First-principles data

Mg-doped, O-deficient tetragonal ZrO2 (P42/nmc) with Mg on 3.12% of cation sites and compensating vacancies on 1.56% of O sites, fully relaxed, single Zr31MgO63 SQS / r²SCAN+rVV10 / mean atomic charge of Mg from Bader analysis 1.77 e / mean atomic charge of Zr from Bader analysis 2.69 e / mean atomic charge of O from Bader analysis -1.35 e
reaction Co(Me-amd)* → Co* + Me-amd* on Co/Si-terminated CoSi(100), Me-amd: N,N'-dimethylacetamidinate / r²SCAN+rVV10//rev-vdW-DF2 (remark: this method puts whole depositions too far uphill; the energy of spin polarization is rev-vdW-DF2's; the slab's lower magnetic state isn't used) / reaction energy with each species adsorbed separately 0.44 eV
Cu2O(100) with 5.6×10¹⁴ cm⁻² bridging OH (copper native oxide model), reaction Hf(NMe2)4 → Hf(NMe2)3* + NMe2* (Hf(NMe2)4 = tetrakis(dimethylamido)hafnium) at a full inhibitor layer of acetic acid (bound by AcOH + OH* → C2H3O2* + H2O; 5.6 per nm²), lateral cell area: 1.43 nm² / rev-vdW-DF2//r²SCAN+rVV10 (remark: not checked against measurements; a surface atom is drawn up, over an unknown barrier; from a constrained structure, not a true saddle; its electronic state is in doubt) / apparent activation energy relative to the separated reactants 1.99 eV / transition-state energy relative to the adsorbed state 2.23 eV
gas-phase silylation Ir(EtCp)(cod) + SiH4 → Ir(SiH3)(cod) + EtCpH, EtCpH: 1-ethylcyclopentadiene, cod: 1,5-cyclooctadiene / PW6B95-D3(BJ)//ωB97X-D3(BJ) (remark: not checked against measurements) / enthalpy of the singlet transition state for step 1 of 2 relative to the separated reactants at 298 K 97.9 kJ mol⁻¹